Simulation summary

PBEsol run on Ta2AuAl [P4/mmm], In substituting for Al, 1 in 8 finished: electronic density of states near the Fermi level (within about 0.4 eV) = 0.578 states/eV per atom
MS-PBEl run on tetragonal Zr3AgZn2 [P4/mmm], substitutional vanadium on the Zr site (13-fold site), 1/12 substitution finished: electronic density of states near the Fermi level (within about 0.4 eV) = 0.854 states/eV per atom, spin polarization around the Fermi energy = 1.21 %, highest spin magnetic moment among all atomic sites = 2.139 Bohr magnetons
r2SCAN run on hexagonal CaNi2 [P6_3/mmc] finished: electronic density of states near the Fermi level (within about 0.4 eV) = 0.877 states/eV per atom
r2SCAN run on NbW3S2Se6 [Imm2], neutral S vacancy, 24-atom cell (remark: doubtful: the average over energy may be far from the value at the Fermi level itself, and can even change the other way) finished: electronic density of states near the Fermi level (within about 0.4 eV) = 0.189 states/eV per atom
TM run on tetragonal Sr2ZnGa3Al4 [P-4m2] finished: electronic density of states near the Fermi level (within about 0.4 eV) = 0.257 states/eV per atom
revTPSS run on hexagonal Pt2Si3 [P6_3/mmc], point defect Pb_Pt, 25% Pb doping finished: electronic density of states near the Fermi level (within about 0.4 eV) = 0.298 states/eV per atom
mBEEF run on δ-AuSn [P6_3/mmc], point defect Ga_Au, 6.25% Ga doping finished: electronic density of states near the Fermi level (within about 0.4 eV) = 0.360 states/eV per atom
HSE06 run on D019 Ti3Sn [P63/mmc], Ge substituting for Sn, 1 in 6 finished: electronic density of states near the Fermi level (within about 0.4 eV) = 0.743 states/eV per atom
HISS run on Ti6CuZn [P4/mmm], neutral Ti vacancy (next to 8 Ti and 4 Zn), 32-atom cell finished: electronic density of states near the Fermi level (within about 0.4 eV) = 0.906 states/eV per atom
HSE03 run on monoclinic WSn3S5Se3 [Cm] finished: electronic density of states near the Fermi level (within about 0.4 eV) = 0.348 states/eV per atom
HSE06 run on TiPd2 [I4/mmm], Ir substituting for Pd, 1 in 18 finished: electronic density of states near the Fermi level (within about 0.4 eV) = 0.462 states/eV per atom
HSE06 run on trigonal ordered Hf0.25Zr0.75P [P3m1], point defect V_P^{0} (site 2 of 4), supercell of 32 atoms finished: electronic density of states near the Fermi level (within about 0.4 eV) = 0.296 states/eV per atom